Calculated properties

[transition-state theory on rev-vdW-DF2//r2SCAN+rVV10] amorphous SiO2 with 4.1 OH per nm², reaction [C6H4N3]* + HfCl4 → Cl* + [C6H4N3]HfCl3 at a full inhibitor layer of benzotriazole (bound by benzotriazole + OH* → C6H4N3* + H2O; 2.1 per nm²), 1.45 nm² cell, gas at 10 Pa (remark: not checked against measurements; an unconfirmed saddle; one patch of a glass that a learned potential made; the slab has a lower form; with estimated vibrations): decadic logarithm of the rate coefficient in s⁻¹ for reaction out of the adsorbed state at 250 °C = -2.1